First-principles data

MS-PBEl run on monoclinic Pb5SnS5Se (space group No. 6), [100] axis strained uniaxially by +1% finished: volume = 27.3 Å³ per atom